Task: estimate the r2SCAN+rVV10 result for AlMe3 adsorbed on amorphous SiO2 with 4.1 Si-CH3 per nm² (coverage 0.69 per nm², intact) (remark: one small patch, and a learned potential made the glass; at best metastable, as a reacted form is lower in r2SCAN+rVV10).
Answer: surface preparation energy (distortion to the adsorption geometry) 0.11 eV, adsorbate contribution to the deformation energy 0.25 eV, adsorbate-slab interaction energy, excluding deformation energies -1.17 eV and nonlocal correlation contribution to the adsorption energy (dispersion) -0.30 eV

Task: estimate the HSE06 on r2SCAN geometries result for an O atom (bonded to 3 Ga; to 4 Ga without the defect; 2.05 Å from the defect) at an O vacancy (charge +2; the missing O was bonded to 3 Ga; nearest metals Ga at 2.3 Å, Ga at 2.3 Å, Ga at 2.6 Å, Ga at 2.8 Å and Ga at 3.5 Å) in amorphous gallium-zinc oxide (5:1 Ga:Zn) (remark: such values missed their lab check; a learned potential made the glass).
Answer: ¹⁷O NMR quadrupolar coupling parameter C_Q 4.44 MHz

Q: What does GGA-PBEsol give for the Rh_Co defect in CaF2-type CoSi2 (remark: not checked against measurements)?
A: The elastic dipole P, with Pij = P δij (positive for expansion of the host) is 8.2 eV.

Task: estimate the r²SCAN result for an O atom (neighbours Ga at 1.83 Å (which has 4 O), In at 2.12 Å (5 O), In at 2.15 Å (5 O); 4.0 Å from the defect) at an O vacancy holding one H (charge +1; as H on metal; the missing O was bonded to 3 In; nearest metals In at 2.0 Å, In at 2.1 Å, In at 2.3 Å, Zn at 3.1 Å and In at 3.1 Å) in InGaZnO4 with an amorphous structure (remark: not checked against measurements; a learned potential made the glass; without the cell's charged background, about 0.2 eV higher per unit of positive charge; with the core hole its sign may differ).
Answer: initial-state O 1s core-level binding energy shift relative to the O average in the defect-free film -0.20 eV and initial-state O 1s core-level shift (CLS) from the same atom's binding energy in the pristine structure -0.39 eV

Task: estimate the LAK on r2SCAN geometries result for Sb-doped 3C-SiC (F-43m) with 6.25% of the C sites substituted (3.0×10²¹ cm⁻³) (regularly spaced neutral dopants, constrained to the pristine r2SCAN cell, no SO coupling) (remark: not checked against measurements).
Answer: theoretical band gap of the pristine host 2.134 eV

Task: estimate the HSE result for the F_O–V_N complex in sinoite (Si2N2O) (most stable configuration of each charge state) (remark: not checked against measurements).
Answer: lowest eigenvalue of the elastic dipole tensor in charge state -2, with the Fermi level at the VBM (positive for lattice expansion) -12.7 eV, elastic dipole tensor, middle principal component, q = -2, EF at VBM, positive if the defect expands the lattice 1.6 eV and highest principal component of the elastic dipole tensor, P_max (charge state -2, Fermi level at the valence band maximum, positive for expansion of the host) 10.9 eV

Q: What does r2SCAN + a Boltzmann size-effect model give for γ2′-AuCd ((110) single crystal, in-plane transport perpendicular to [001], fully diffuse surface scattering (p = 0)) (remark: not checked against measurements; its bulk resistivity comes from a calculation that missed its lab check)?
A: The electrical resistivity as a 5 nm thin film at 295 K is 14.9 μΩ cm, the electrical resistivity as a 10 nm thin film at 295 K is 11.2 μΩ cm and the electrical resistivity as a 20 nm thin film at 295 K is 9.18 μΩ cm.

Task: estimate the r²SCAN result for an O atom (bonded to 3 In and 1 Zn; to 2 In and 1 Zn without the defect; 3.39 Å from the defect) at interstitial H (charge -1; as a hydroxyl; nearest metals Ga at 2.4 Å, Ga at 2.6 Å, Zn at 2.6 Å, In at 2.7 Å and In at 2.8 Å) in amorphous In-Ga-Zn oxide (In:Ga:Zn = 5:1:3) (remark: such values missed their lab check; a learned potential made the glass; it may ionize in a larger cell; metals trap two of the electrons, and in HSE06 such forms are almost never as stable as charge +1; includes a lasting rearrangement of the glass).
Answer: ¹⁷O NMR quadrupolar coupling parameter C_Q -2.41 MHz and EFG tensor asymmetry 0.75

Q: What does PBEsol ΔSCF on r2SCAN geometries give for the P_Si–V_N complex in β-Si3N4 (P63/m, no. 176) (charge +2, on the N site with 3 Si at 1.73 to 1.74 Å, atom: P with 3 N at 1.68 to 1.72 Å, part of the defect) (remark: such values missed their lab check, which had only other elements)?
A: The P 2p core-level binding energy shift relative to substitutional P on the Si site in charge state +1 is -0.89 eV.

Q: What does PBEsol on HSE06 geometries give for the B_Si–C_i complex in Si (charge 0, spin 1/2, about C2v symmetry, nucleus: C with 1 B at 1.47 Å and 2 Si at 1.87 Å, part of the defect and with the most spin)?
A: The isotropic ¹³C hyperfine coupling constant is 35.3 MHz, the ¹³C anisotropic hyperfine parameter b (A∥ = a + 2b) is 36.4 MHz and the spin-up minus spin-down electron count in the atom's Voronoi cell is 0.409 electrons.

Q: What does r2SCAN with spin–orbit coupling + Boltzmann transport with a constant relaxation time give for Ca7Ni4Sn13 (P4/m) (r2SCAN structure) (remark: the same calculation in r2SCAN missed its lab check on Hall coefficients for a constant mean free path; so anisotropic that a polycrystal's value can lie far from the mean)?
A: The low-field ordinary Hall constant at 295 K for a field applied along the a direction (positive if hole-like) is 4.35 ×10⁻¹⁰ m³/C, the low-field ordinary Hall coeff. (295 K, B ∥ c, n-type negative) is 25.3 ×10⁻¹⁰ m³/C and the ordinary Hall effect (OHE) coefficient averaged over orientations at 295 K (weak field, negative for electrons) is 11.3 ×10⁻¹⁰ m³/C.

Q: What does ωB97X-D3(BJ) give for the gas-phase reaction Hf(CH3)2Cp2 + cyclo[OSiH2OSiH2OSiH2] → Hf(OSiH2OSiH2OSiH2CH3)(CH3)Cp2 (second reactant: a molecular model of a siloxane ring of three Si; surface modeled: silica)?
A: The reacting Hf-C bond length in reactant 1 is 2.25 Å, the Mayer's bond order for the reacting hafnium-carbon bond in the first-listed reactant is 1.07, the atomic charge of Hf in the first reactant from Hirshfeld population analysis is 0.53 e, the reacting Si-O bond distance in reactant 2 is 1.64 Å, the Mayer bond index for the Si-O bond that reacts in the second reactant is 1.11 and the Hirshfeld partial charge on Si at the reaction site of the second reactant is 0.51 e.

Q: What does B2GP-PLYP-D3(BJ)//ωB97X-D3(BJ) give for gaseous AuMe(N2) (name: (dinitrogen)(methyl)gold) (remark: not checked against measurements)?
A: The ionization energy without geometry relaxation is 9.39 eV, the adiabatic ionisation energy is 9.26 eV, the adiabatic EA is -0.08 eV and the VDE (anion) is 0.53 eV.

Q: What does rev-vdW-DF2 give for SiF3N(CH3)2 adsorbed on the (111) facet of NiSi2 with Si as the terminating layer?
A: The ΔZPVE on adsorption is 0.02 eV, the adsorbate net charge from Bader charge analysis is -0.02 e, the adsorption-induced work function change at a coverage of one adsorbate per 1.15 nm² is -0.29 eV and the largest harmonic frequency of the adsorbed species is 3020 cm⁻¹.

Q: What does r2SCAN+rVV10 give for SiHMe3 adsorbed on bare Mo(110) (molecular adsorbate, areal density 0.89 nm⁻²) (remark: this method missed its lab check; at best metastable, as a reacted form is lower in r2SCAN+rVV10)?
A: The adsorption energy, negative when adsorption is favourable is -0.55 eV.

Task: estimate the ωB97M-V//ωB97X-D3(BJ) result for the gas-phase ion-pair formation e⁻ + CH2SiMe3 → CH3Si(CH2)CH3⁺ + CH3⁻ + e⁻ (parent molecule: trimethylsilylmethyl radical) (remark: not checked against measurements).
Answer: thermodynamic threshold energy at 0 K 9.89 eV

Task: estimate the DD-PBE0 result for one N atom replacing one O atom in amorphous In-Ga-Zn oxide (In:Ga:Zn atomic ratio 1:1:4) (O site originally coordinated by three Zn (1.91, 1.95, 1.96 Å) and one In (2.18 Å), EF at the CBM, referenced to ½N2 and ½O2) (remark: a learned potential made the glass; not checked against measurements, and a related check on crystals missed; a single hole may be bound too weakly; one site in one model).
Answer: defect formation energy E^f[X^q] for q = 0 4.96 eV

Q: What does ωB97M-V//ωB97X-D3(BJ) give for the gas-phase dissociation RhH(CO)3⁺ → Rh(CO)3⁺ + H (remark: not checked against measurements)?
A: The dissociation energy at 0 K is 2.15 eV.

Task: estimate the GGA-PBEsol result for H diffusion within the Σ5 symmetric tilt grain boundary with (310) boundary plane and [001] tilt axis in fcc Rh (remark: the same calculation in r2SCAN missed its lab check).
Answer: H interstitial migration barrier along [001] 0.18 eV and H interstitial migration barrier along [1-30] 0.11 eV

Task: estimate the r²SCAN result for Co on Ru's site at the I2 stacking fault on (0001) in Ru (P63/mmc) (remark: this method missed its lab check).
Answer: change in fault energy per 1% of sites, estimated for a dilute random solid solution -8.1 mJ/m²

Task: estimate the LDA result for wurtzite GaN with Er on 8.33% of the cation sites (stress-free, one quasi-random Ga44Er4N48 cell, single domain) (remark: the same calculation in r2SCAN+rVV10 missed its lab check).
Answer: piezoelectric coefficient d33 4.8 pm/V, piezoelectric coefficient d31 -2.3 pm/V, piezoelectric coefficient d15 -3.7 pm/V and clamped-film piezoelectric coefficient d33,f along c 3.28 pm/V

Task: estimate the DD-r2SCAN result for the V_O–V_Zr complex in ordered Hf0.5Zr0.5O2 (Pc, no. 7) (ordered phase of the alloy, minimum-energy defect configuration at each q) (remark: the supercell may bias an open shell's anisotropy; not checked against measurements).
Answer: dΔE_f/dε for (001) in-plane biaxial strain (positive in tension), q = -3, εF = 0 at the VBM -42 meV/% and strain sensitivity of the charged-state formation energy at the VBM, q = -3, uniaxial tensile stress along [100], signed per unit tensile strain 52 meV/%

Task: estimate the DD-r2SCAN result for the W_Si defect in 4H-SiC (most stable configuration of each charge state) (remark: not checked against measurements).
Answer: lowest eigenvalue of the elastic dipole tensor in charge state +1, with the Fermi level at the VBM (positive for lattice expansion) 3.0 eV, elastic dipole tensor, middle principal component, q = +1, EF at VBM, positive if the defect expands the lattice 11.2 eV and highest principal component of the elastic dipole tensor, P_max (charge state +1, Fermi level at the valence band maximum, positive for expansion of the host) 14.3 eV

Q: What does RPBE on r2SCAN geometries give for vacancy-mediated migration of Ru in V2AlC (P63/mmc, no. 194) (replacing aluminum, with an aluminum-site vacancy as its partner) (remark: the same calculation in r2SCAN missed its lab check; diffusion in real samples may be far faster)?
A: The activation energy of diffusion with equilibrium vacancies, referenced to bulk Al is 3.75 eV.

Task: estimate the transition-state theory on optB88-vdW//r2SCAN+rVV10 (no better than guessing on published processes) result for the initial uptake of tetrakis(dimethylamido)hafnium after the inhibitor aniline (100 Pa; a full layer wherever it stays) on bare W(110) versus 4H-SiC(0001), with one OH on each top Si atom (precursor supplied at 10 Pa) (remark: r2SCAN+rVV10 missed its lab check on sticking probabilities; first steps on ideal surfaces, not a film's selectivity; this approach missed its lab check on selectivity; uptake on W(110) is rough; uptake on hydroxylated SiC may be too high).
Answer: log10 of the uptake rate on W(110) over that on hydroxylated SiC at 150 °C -4.1, log10 of the uptake rate on W(110) over that on hydroxylated SiC at 250 °C -5.4 and log10 of the uptake rate on W(110) over that on hydroxylated SiC at 350 °C -5.2

Task: estimate the ωB97M-V/SMD//B3LYP-D4 with no outer waters result for the aqueous conversion of [ScF5(H2O)]²⁻ (octahedral, singlet) to [ScF5]²⁻ (trigonal bipyramidal, singlet) (reaction balanced with liquid water) (remark: not checked against measurements).
Answer: standard-state Gibbs free energy change (25 °C) 3.6 kJ/mol

Task: estimate the HSE06//r2SCAN+rVV10 result for the removal of one surface atom as Ge(g) on initially bare Ge(100), with buckled dimers (p(2×2)), after adsorbing 18.8 O per nm² (1.28 nm² cell) (remark: not checked against measurements; a rebuilt layer, which a real surface needn't reach; an upper bound).
Answer: ΔE_rem (minimum over sites found, any ligands supplied by the surface) 3.99 eV

Q: What does r2SCAN ΔSCF on r2SCAN+rVV10 geometries give for an N atom (bonded to 2 C and Hf, and to Hf of the surface; one of 2 alike) of intact adsorbed Hf(NEtMe)4 on pristine monoclinic HfO2(-111) (surface coverage 0.76 nm⁻²) (remark: not checked against measurements)?
A: The N 1s CLS (reference: N bound to 2 C and 1 Hf in gas-phase TEMAHf) is 0.00 eV, the initial-state N 1s CLS (ref. N bound to 2 C and Hf in TEMAH gas) is 0.99 eV and the final-state contribution to the N 1s core-level shift relative to N bonded to 2 C and Hf in gas-phase Hf(NEtMe)4 is -0.99 eV.

Task: estimate the r²SCAN result for an O atom (bonded to 1 In and 3 Zn; 3.45 Å from the defect) at an O vacancy holding one H (charge -1; as H on metal; the missing O was bonded to 1 In and 3 Zn; nearest metals Zn at 1.5 Å, Zn at 1.7 Å, Zn at 1.8 Å, Zn at 2.6 Å and Zn at 2.9 Å) in amorphous indium-zinc oxide (1:3 In:Zn) (remark: such values missed their lab check; a learned potential made the glass; metals trap two of the electrons, and in HSE06 such forms are almost never as stable as charge +1).
Answer: ¹⁷O NMR quadrupolar coupling parameter C_Q -3.54 MHz and EFG tensor asymmetry 0.32

Task: estimate the LAK on r2SCAN geometries result for a Ga atom (bonded to 5 O; 2.40 Å from the defect) at interstitial H (charge -1; as a hydroxyl; nearest metals Ga at 2.4 Å, Ga at 2.5 Å, Zn at 2.5 Å, Ga at 2.7 Å and Ga at 2.9 Å) in amorphous gallium-zinc oxide (1:1 Ga:Zn) (remark: such values missed their lab check; a learned potential made the glass; metals trap two of the electrons, and in HSE06 such forms are almost never as stable as charge +1; includes a lasting rearrangement of the glass).
Answer: ⁷¹Ga C_Q -10.8 MHz

Q: What does GGA-PBEsol give for diffusion of the Si self-interstitial along the coincidence interface of tetragonal MoSi2(110) with Ti-terminated TiN(111) (surface cell ratio 4:9, misorientation 0.1°, ε1 = 0.9% and ε2 = 0.6% in TiN) (remark: the same calculation in r2SCAN missed its lab check; an idealized interface)?
A: The E_segr vs the same defect in bulk MoSi2 (<0 = bound) is -2.34 eV.

Task: estimate the B3LYP-D4/C-PCM result for the first transition state in the aqueous cleavage of the Ta-N bond of TaO(OH)2-NHTaO(OH)2 (a cluster model of the oxidised surface of a nitride of Ta) by HO2⁻ (keeping its O-O bond) (3 further explicit waters, etchant at 1 mol/L, a path on which the metal first binds the new group; at this point: Ta-O forms and H transfer).
Answer: d(Ta–N) for the bond to the leaving group 2.365 Å, magnitude of the unstable-mode frequency 86 cm⁻¹, Ta-O distance (forming bond) 3.206 Å and angle between the incoming and leaving groups at the reaction center 88 °